Ru migration along the Σ5 (210)[001] symmetric tilt grain boundary in fcc Rh
functional: r2SCAN meta-GGA
remark: this method missed its lab check; not relaxed in its magnetic state
energy of the pair of substitutional Ru and a vacancy on Rh sites above the most stable state of Ru there: 1.18 eV